[r2SCAN meta-GGA] cubic Cr3Ge in Pm-3n, Sn substitutional on Ge, 1 in every 8 substituted: lattice parameter a = 4.574 Å, ⟨dNN⟩ (dopant site, 12-fold coordination) = 2.632 Å, change in average atomic volume = 1.861 %
[optB88-vdW] orthorhombic LiO3(010) slab in Imm2, film 9.9 angstroms in thickness: WF = 6.70 eV
[PBEsol+DMFT] cubic PdRhY2(110) slab in Fm-3m, film 4.8 angstroms in thickness: maximum long-time d-shell magnetic moment in the paramagnetic phase = 0.000 Bohr magnetons, largest instantaneous d-shell moment m_inst = 1.158 Bohr magnetons, quasiparticle mass enhancement = 1.014
[r2SCAN+rVV10] hexagonal GeSi5 in P-6m2, As substitutional on Si (site 2 of 5), 1 in every 40 substituted (remark: doubtful: it includes the strain energy of another functional's geometry): energy of substitution = 0.42 eV
[DFT (PBEsol)] orthorhombic CdHg4SSe4(010) slab in Imm2, film 4.3 angstroms in thickness: ionization energy = 5.40 eV
[r2SCAN+rVV10] rhombohedral Ir3Pt(11-20) slab in R-3m, film 5.5 angstroms in thickness: theoretical bandgap = 0.00 eV
[HSEsol] monoclinic Al3B5N5P3 in Cm, freestanding sheet, 2 layers thick: hole effective mass (harmonic mean over directions) = 0.307 m0
[r2SCAN meta-GGA] tetragonal CoNiZr4(100) slab in I422, film 12.7 angstroms in thickness: mean nearest-neighbour (NN) spacing = 2.603 Å, film thickness measured between the outermost atomic centers = 11.45 Å, shortest nearest-neighbor distance = 2.439 Å